Computed values

Crystal & System & Functional & r(Nb–N) of the scissile bond [angstrom] & Niobium-nitrogen bond order from Mayer analysis for the bond that the reaction breaks & r(B–Cl) of the scissile bond [angstrom] & Boron-chlorine bond order from Mayer analysis for the bond that the reaction breaks & Nb-Cl internuclear distance for the bond formed in going from reactants to products [angstrom] & Nb-Cl MBO (bond formed on reaction) \\
\hline
product complex of the gas-phase ligand exchange Nb((CH3)3CN)(N(CH3)2)3 + BCl3 → Nb((CH3)3CN)(N(CH3)2)2Cl + BCl2N(CH3)2 & multiplicity = 1 & ωB97X-D3(BJ) & 2.29 & 0.41 & 4.51 & 0.00 & 2.38 & 0.98 \\